Calculated properties

DFT (PBEsol) predicts that the Ti-Mo compound TiMo3 in P4/mmm has a density of 9.134 g/cm³, an avg. NN distance r_NN of 2.701 Å, a cell length a of 3.121 Å, a unit-cell parameter c of 6.267 Å and an average of the 8 shortest interatomic distances from the Mo site of 2.702 Å. DFT (PBEsol) gives hexagonal diamond Sn in P6_3/mmc a density of 5.660 g/cm³, an avg. NN distance r_NN of 2.825 Å, a cell length a of 4.610 Å, a unit-cell parameter c of 7.570 Å and an average of the 4 shortest interatomic distances from the Sn site of 2.828 Å. When Sn (white tin, I41/amd) is measured, the density is 7.28 g/cm³ (293 K).